Calculations on ordered Hf0.5Zr0.5O2 (space group P2_1/c) with r2SCAN yield a shear modulus of 104 GPa and a Young's modulus of 269 GPa.
Calculations on the (01-12) surface plane of LiPbF3 (lithium lead fluoride) (space group R3c) with r2SCAN yield a surface energy of 0.5 J/m².
With r2SCAN, we obtain for the (310) surface of OsAl (space group Pm-3m) a surface energy of 2.8 J/m².
With r2SCAN+rVV10, we obtain for Sr2YCu3O7 (strontium yttrium copper oxide) (space group Pmmm) a formation energy of -2.1 eV per atom.
With r2SCAN, we obtain for Na3SmBr6 (space group R3) a volume of 31 Å³ per atom.
With r2SCAN, we obtain for S_i in Y2Ir2Si (yttrium iridium silicide) (space group C2/c) a binding energy of one added S atom of 0.72 eV, a volume that one added S atom takes up of 18.7 Å³ and a change of the cell's net moment with one S atom added of 0.00 μB.
Calculations on the (211) surface of YAg4Al2 (space group I4/mmm) with r2SCAN yield a work function of 4.1 eV.
With r2SCAN+rVV10, we obtain for Ge1 Si1 Te3(10-13) (space group P-31m) a surface energy of 0.3 J/m².
With HSE06, we obtain for Ag1 Cu1 Sn1 Te4 Zn1 (space group I-4) a computed band gap of 0.4 eV.
With r2SCAN, against HSE06's band edges, we obtain for interstitial Fe in Ru2Si3 (space group Pbcn) a defect's donor level, below the conduction-band bottom of 0.25 eV and a defect's deepest level, from the nearer band edge of 0.51 eV.
Calculations on the (100) surface plane of Mg-Ni-Rh compound Mg3NiRh2 (space group Cmmm) (without spin polarization) with r2SCAN yield a work function of 4.2 eV.
Calculations on La17MnSn6O36 (lanthanum manganese tin oxide) (space group P1) with HSEsol (remark: the magnetic order is undecided) yield a largest atomic moment of 4.04 μB and a magnetisation of 0.05 T.
With r2SCAN+rVV10, we obtain for Hf4SnC3 (hafnium tin carbide) (space group P6_3/mmc) a formation energy of -1.0 eV per atom.
With r2SCAN, we obtain for a single vanadium impurity atom in W-Ru compound WRu3 (space group P6_3/mmc) a heat of solution of V of -0.15 eV, a heat of solution of V at saturation of 0.53 eV, a change of volume by one atom of V of -2.2 Å³ and a binding energy of V with a vacancy of 0.11 eV.
Calculations on the (213) surface plane of Ta-Mo compound TaMo2 (space group I4/mmm) with r2SCAN yield a work function of 4.0 eV.
Calculations on MgPd5Sb (magnesium palladium antimonide) (space group P4/mmm) with r2SCAN yield a density of 9.55 g/cm³, an energy above competing phases of -6 meV/atom, a cohesive energy of 4.04 eV/atom and a states at Fermi level of 0.25 per eV per atom.